First-principles data

We ran DFT (r2SCAN) on tetragonal Ag2CuSc (I-4m2) and found that its absorption cross section per unit volume of a small sphere in water from 400 to 700 nm is 20 μm²/μm³ and its absorption cross section per unit volume of a small sphere in water from 700 to 1350 nm is 6.1 μm²/μm³.

When trigonal Mn8NbTa3 (P3m1) is calculated with DFT (r2SCAN) (remark: metallic, and in good metals electrons carry most of the heat), the ratio of bulk to shear moduli (K/G) is 1.06, the longitudinal elastic wave velocity (vl) is 5.08 km/s, the S-wave velocity VS is 3.29 km/s, the mean sound velocity vm is 3.61 km/s, the TD is 442 K and the κ_min is 1.1 W m⁻¹ K⁻¹.

We ran DFT (r2SCAN) on rhombohedral Ba2GaO6Ta (R-3m) and found that its mean net atomic charge of Ba from Bader analysis is 1.61 e, its mean net atomic charge of Ga from Bader analysis is 1.96 e, its mean net atomic charge of Ta from Bader analysis is 2.96 e and its mean net atomic charge of O from Bader analysis is -1.36 e.

We ran DFT (r2SCAN) on K2SrPuO4 (P2/m) and found that its hole eff. mass (10° from [10−1]) is 9.4 m_0, its hole effective mass along b is 46 m_0 and its hole eff. mass (8° from [101]) is 47 m_0.

We ran r2SCAN+rVV10 on K4NaAuP2 (P63/mmc) and found that its average volume per atom is 30.2 Å³ per atom.

When cubic Bi2Fe2O7 (Fd-3m) is calculated with r2SCAN+U, the Vzz at the Bi nucleus is -24.9 ×10²¹ V/m², the η of the EFG at Bi is 0.00, the magnitude of the Bi quadrupole coupling constant is 254 MHz, the highest-frequency Bi NQR line is 42.4 MHz, the Vzz at the Fe nucleus is 1.51 ×10²¹ V/m² and the η of the EFG at Fe is 0.00.

We ran DFT (r2SCAN) on HfTaV4 (F-43m) and found that its Hf 5d PDOS per atom integrated over occupied states is 3.1, its Hf 5d-band center vs. EF (occupied states) is -1.31 eV, its Ta 5d PDOS per atom integrated over occupied states is 4.0, its Ta 5d-band center vs. EF (occupied states) is -1.27 eV, its V 3d PDOS per atom integrated over occupied states is 4.0 and its V 3d-band center vs. EF (occupied states) is -1.10 eV.

We ran r2SCAN+rVV10 on rhombohedral GeLa2Te (R-3m) and found that its DOS(EF) (with SOC) is 0.10 per eV per atom.

When monoclinic IrO6SnSr2 (P21/c) is calculated with DFT (r2SCAN), the n-type DOS effective mass is 6.9 m_0, the Nc at 300 K is 4.5e+20 cm⁻³, the energy difference from the first conduction band to the next with the same spin is 0.00 eV, the mh* is 3.6 m_0, the valence-band density-of-states effective mass is 7.6 m_0 and the effective valence band density of states (300 K) is 5.3e+20 cm⁻³.

We ran DFT (r2SCAN) on trigonal AsBi2Hf4P (P-3m1) and found that its Vzz at the Bi nucleus is -9.57 ×10²¹ V/m², its η of the EFG at Bi is 0.00, its magnitude of the Bi quadrupole coupling constant is 97.7 MHz, its highest-frequency Bi NQR line is 16.3 MHz, its Vzz at the As nucleus is 0.65 ×10²¹ V/m² and its η of the EFG at As is 0.00.

When monoclinic Ac2Cs3NpTe6 (C2/m) is calculated with r2SCAN+rVV10, the average volume per atom is 44.1 Å³ per atom.

When monoclinic Br9K3Ti2 (P21) is calculated with r2SCAN+U+rVV10, the hole eff. mass (2° from c) is 6.2 m_0 and the mh at 2° to the (100) plane normal is 44 m_0.

We ran hybrid DFT (HSE06) on orthorhombic AgAsCa (Pnma) and found that its calculated E_gap is 0.42 eV.

When Ca2Pd5Zn2Ga (P4/mbm) is calculated with DFT (r2SCAN), the resistivity × MFP, worst axis is 23.4 ×10⁻¹⁶ Ω m².

We ran DFT (r2SCAN) on tetragonal HgIn4Zr5 (P4/mmm) and found that its mean net atomic charge of Zr from Bader analysis is 0.93 e, its mean net atomic charge of Hg from Bader analysis is -1.15 e and its mean net atomic charge of In from Bader analysis is -0.87 e.

We ran DFT (r2SCAN) on orthorhombic NiRh2 (Immm) and found that its total magnetic moment per atom is 0.56 μ_B/atom.